Calculated properties

According to r²SCAN, hexagonal ScHfB<sub>4</sub> [P6/mmm] has an electron occupation of the 3d subshell per scandium atom of 1.9, a mean energy of the filled scandium 3d states measured from the Fermi level of -2.49 eV, an electron occupation of the 5d subshell per hafnium atom of 2.9, a mean energy of the filled hafnium 5d states measured from the Fermi level of -3.63 eV, an electron occupation of the 2p subshell per boron atom of 2.5 and a mean energy of the filled boron 2p states measured from the Fermi level of -4.10 eV. According to r²SCAN, monoclinic Sr<sub>2</sub>Pt<sub>2</sub>Ge [C2/c] has an electron occupation of the 5d subshell per platinum atom of 9.2, a mean energy of the filled platinum 5d states measured from the Fermi level of -3.37 eV, an electron occupation of the 4s subshell per germanium atom of 1.7, a mean energy of the filled germanium 4s states measured from the Fermi level of -8.72 eV, an electron occupation of the 4p subshell per germanium atom of 3.3 and a mean energy of the filled germanium 4p states measured from the Fermi level of -3.15 eV. According to r²SCAN, cubic V<sub>6</sub>MnGa [Pm-3] has an electron occupation of the 4p subshell per gallium atom of 2.7 and a mean energy of the filled gallium 4p states measured from the Fermi level of -3.07 eV. According to r2SCAN+rVV10, tetragonal BaAg<sub>2</sub>Te<sub>2</sub> [I4/mmm] has an electron occupation of the 5p subshell per tellurium atom of 5.1 and a band center ε_5p − E<sub>VBM</sub> of occupied Te states of -2.39 eV. At the r2SCAN+rVV10 level, CaHPO4·2H2O [Cc] shows an electron occupation of the 1s subshell per hydrogen atom of 0.4, a band center ε_1s − E<sub>VBM</sub> of occupied H states of -6.51 eV, an electron occupation of the 3p subshell per phosphorus atom of 1.1, a band center ε_3p − E<sub>VBM</sub> of occupied P states of -4.67 eV, an electron occupation of the 2p subshell per oxygen atom of 5.1 and a band center ε_2p − E<sub>VBM</sub> of occupied O states of -2.74 eV. According to r²SCAN, hexagonal LaPtCu [P6<sub>3</sub>/mmc] has an electron occupation of the 3d subshell per copper atom of 9.7 and a mean energy of the filled copper 3d states measured from the Fermi level of -2.98 eV. According to r²SCAN, monoclinic Mn<sub>2</sub>Pd<sub>6</sub>Sb [C2/m] has an electron occupation of the 3d subshell per manganese atom of 5.4, a mean energy of the filled manganese 3d states measured from the Fermi level of -3.26 eV, an electron occupation of the 4d subshell per palladium atom of 9.4, a mean energy of the filled palladium 4d states measured from the Fermi level of -2.95 eV, an electron occupation of the 5s subshell per antimony atom of 1.6 and a mean energy of the filled antimony 5s states measured from the Fermi level of -10.40 eV. According to r²SCAN, tetragonal SrNiCuGe<sub>2</sub> [I-4m2] has an electron occupation of the 3d subshell per nickel atom of 8.9, a mean energy of the filled nickel 3d states measured from the Fermi level of -1.78 eV, an electron occupation of the 3d subshell per copper atom of 9.7, a mean energy of the filled copper 3d states measured from the Fermi level of -3.48 eV, an electron occupation of the 4s subshell per germanium atom of 1.6 and a mean energy of the filled germanium 4s states measured from the Fermi level of -8.76 eV. According to r²SCAN, orthorhombic TmRuSi [Pnma] has an electron occupation of the 5d subshell per thulium atom of 2.1, a mean energy of the filled thulium 5d states measured from the Fermi level of -2.55 eV, an electron occupation of the 4d subshell per ruthenium atom of 7.5, a mean energy of the filled ruthenium 4d states measured from the Fermi level of -2.31 eV, an electron occupation of the 3p subshell per silicon atom of 2.8 and a mean energy of the filled silicon 3p states measured from the Fermi level of -3.29 eV. At the r2SCAN+U level, triclinic Tl<sub>2</sub>LaCu<sub>3</sub>F<sub>12</sub> [P-1] shows an electron occupation of the 4f subshell per lanthanum atom of 0.2, a band center ε_4f − E<sub>VBM</sub> of occupied La states of -3.04 eV, an electron occupation of the 3d subshell per copper atom of 9.0, a band center ε_3d − E<sub>VBM</sub> of occupied Cu states of -3.95 eV, an electron occupation of the 2p subshell per fluorine atom of 5.6 and a band center ε_2p − E<sub>VBM</sub> of occupied F states of -3.24 eV. According to r2SCAN+rVV10, triclinic C<sub>12</sub>H<sub>11</sub>NO<sub>2</sub>S<sub>2</sub> [P-1] has an electron occupation of the 2p subshell per carbon atom of 2.7, a band center ε_2p − E<sub>VBM</sub> of occupied C states of -5.59 eV, an electron occupation of the 1s subshell per hydrogen atom of 0.7, a band center ε_1s − E<sub>VBM</sub> of occupied H states of -6.12 eV, an electron occupation of the 2p subshell per oxygen atom of 4.3 and a band center ε_2p − E<sub>VBM</sub> of occupied O states of -5.60 eV. According to r²SCAN, hexagonal Zr<sub>3</sub>RhPdAuZn<sub>3</sub> [P-6] has an electron occupation of the 4d subshell per zirconium atom of 3.2, a mean energy of the filled zirconium 4d states measured from the Fermi level of -2.25 eV, an electron occupation of the 4d subshell per rhodium atom of 8.3, a mean energy of the filled rhodium 4d states measured from the Fermi level of -3.15 eV, an electron occupation of the 4d subshell per palladium atom of 9.2 and a mean energy of the filled palladium 4d states measured from the Fermi level of -3.79 eV. At the r²SCAN level, Y2Rh5Zn2Sn [P4/mbm] shows an electron occupation of the 5s subshell per tin atom of 1.3, a mean energy of the filled tin 5s states measured from the Fermi level of -8.02 eV, an electron occupation of the 5p subshell per tin atom of 2.7 and a mean energy of the filled tin 5p states measured from the Fermi level of -3.32 eV. According to r²SCAN, orthorhombic Sc<sub>2</sub>Ir<sub>5</sub>Sb [Pbam] has an electron occupation of the 3d subshell per scandium atom of 1.9, a mean energy of the filled scandium 3d states measured from the Fermi level of -2.94 eV, an electron occupation of the 5d subshell per iridium atom of 8.0, a mean energy of the filled iridium 5d states measured from the Fermi level of -2.93 eV, an electron occupation of the 5s subshell per antimony atom of 1.5 and a mean energy of the filled antimony 5s states measured from the Fermi level of -11.07 eV. At the r²SCAN level, tetragonal YPt<sub>4</sub>In<sub>6</sub> [I-42m] shows an electron occupation of the 4d subshell per yttrium atom of 1.9, a mean energy of the filled yttrium 4d states measured from the Fermi level of -2.61 eV, an electron occupation of the 5d subshell per platinum atom of 9.0, a mean energy of the filled platinum 5d states measured from the Fermi level of -3.52 eV, an electron occupation of the 5s subshell per indium atom of 1.2 and a mean energy of the filled indium 5s states measured from the Fermi level of -5.79 eV. According to r2SCAN+rVV10, monoclinic BaAgBiSe<sub>3</sub> [P2<sub>1</sub>/m] has an electron occupation of the 6p subshell per bismuth atom of 2.3, an electron occupation of the 4p subshell per selenium atom of 4.9 and a band center ε_4p − E<sub>VBM</sub> of occupied Se states of -2.23 eV. At the r²SCAN level, monoclinic AgZn<sub>3</sub>F<sub>8</sub> [Cm] shows an electron occupation of the 4d subshell per silver atom of 9.3, a band center ε_4d − E<sub>VBM</sub> of occupied Ag states of -2.16 eV, an electron occupation of the 3d subshell per zinc atom of 9.9, a band center ε_3d − E<sub>VBM</sub> of occupied Zn states of -3.21 eV, an electron occupation of the 2p subshell per fluorine atom of 5.7 and a band center ε_2p − E<sub>VBM</sub> of occupied F states of -2.91 eV. According to r2SCAN+rVV10, C11H13NO [P21] has an electron occupation of the 2p subshell per nitrogen atom of 4.2 and a band center ε_2p − E<sub>VBM</sub> of occupied N states of -5.38 eV. According to r2SCAN+U+rVV10, K2Mn3I8 [C2/m] has an electron occupation of the 3p subshell per potassium atom of 6.0, a band center ε_3p − E<sub>VBM</sub> of occupied K states of -13.13 eV, an electron occupation of the 3d subshell per manganese atom of 5.3, a band center ε_3d − E<sub>VBM</sub> of occupied Mn states of -3.80 eV, an electron occupation of the 5p subshell per iodine atom of 5.6 and a band center ε_5p − E<sub>VBM</sub> of occupied I states of -1.63 eV. According to r2SCAN+rVV10, PdSn4Se3 [Pm] has an electron occupation of the 4d subshell per palladium atom of 9.4, a mean energy of the filled palladium 4d states measured from the Fermi level of -2.97 eV, an electron occupation of the 5s subshell per tin atom of 1.7, a mean energy of the filled tin 5s states measured from the Fermi level of -6.34 eV, an electron occupation of the 5p subshell per tin atom of 2.0 and an electron occupation of the 4p subshell per selenium atom of 4.5. At the r²SCAN level, monoclinic AgSeS [P2/m] shows an electron occupation of the 4d subshell per silver atom of 9.7, a mean energy of the filled silver 4d states measured from the Fermi level of -4.20 eV, an electron occupation of the 4p subshell per selenium atom of 4.3, a mean energy of the filled selenium 4p states measured from the Fermi level of -3.70 eV, an electron occupation of the 3p subshell per sulfur atom of 4.4 and a mean energy of the filled sulfur 3p states measured from the Fermi level of -3.85 eV. At the r2SCAN+U level, trigonal TlBaMoF<sub>6</sub> [P-31c] shows an electron occupation of the 6s subshell per thallium atom of 1.9, a band center ε_6s − E<sub>VBM</sub> of occupied Tl states of -3.27 eV, an electron occupation of the 6p subshell per thallium atom of 0.4, a band center ε_6p − E<sub>VBM</sub> of occupied Tl states of -4.65 eV, an electron occupation of the 5p subshell per barium atom of 5.9 and a band center ε_5p − E<sub>VBM</sub> of occupied Ba states of -11.84 eV. At the r²SCAN level, orthorhombic Pd<sub>6</sub>Au<sub>5</sub>Ge [Immm] shows an electron occupation of the 4d subshell per palladium atom of 9.4, a mean energy of the filled palladium 4d states measured from the Fermi level of -2.57 eV, an electron occupation of the 5d subshell per gold atom of 9.7, a mean energy of the filled gold 5d states measured from the Fermi level of -3.95 eV, an electron occupation of the 4s subshell per germanium atom of 1.4 and a mean energy of the filled germanium 4s states measured from the Fermi level of -9.40 eV. At the r²SCAN level, orthorhombic Ta<sub>2</sub>Pt<sub>3</sub>Se<sub>8</sub> [Pbam] shows an electron occupation of the 5d subshell per platinum atom of 8.6, a band center ε_5d − E<sub>VBM</sub> of occupied Pt states of -3.17 eV, an electron occupation of the 5d subshell per tantalum atom of 3.8, an electron occupation of the 4p subshell per selenium atom of 4.3 and a band center ε_4p − E<sub>VBM</sub> of occupied Se states of -3.06 eV.